Simulation summary

We ran DD-r2SCAN on As on N's site next to interstitial Ga in wurtzite GaN (P63mc) (in its lowest form at each charge) (remark: not checked against measurements) and found that its relaxation volume for q = +3, E_F at the VBM is 30.8 Å³, its relaxation volume ΔV_rel of the +3 charge state, Fermi energy at the conduction band edge is 48.9 Å³, its dΔE_f/dε for (001) in-plane biaxial strain (positive in tension), q = +3, ε_F = 0 at the VBM is -677 meV/%, its minimum ∂E_form/∂ε over orientations, uniaxial tension along [100] with lateral relaxation, charge state +3, Fermi level at E_v is -239 meV/% and its formation energy change per unit tensile strain under [100] uniaxial stress, highest value over orientations, q = +3, E_F at the valence band maximum is -222 meV/%.
We ran HSE on a B–Sc defect pair (BMg–ScMg) in MgO (global-minimum configuration found for each charge state) (remark: not checked against measurements) and found that its relaxation volume for q = +2, E_F at the VBM is 8.1 Å³, its relaxation volume ΔV_rel of the +2 charge state, Fermi energy at the conduction band edge is 28.8 Å³, its (dE_f/dε_∥)_min over orientations, (001) biaxial strain, tension positive, q = +2, E_F = E_VBM is -120 meV/%, its (dE_f/dε_∥)_max over orientations, (001) biaxial strain, tension positive, q = +2, E_F = E_VBM is -105 meV/%, its minimum ∂E_form/∂ε over orientations, uniaxial tension along [110] with lateral relaxation, charge state +2, Fermi level at E_v is -79 meV/% and its formation energy change per unit tensile strain under [110] uniaxial stress, highest value over orientations, q = +2, E_F at the valence band maximum is -32 meV/%.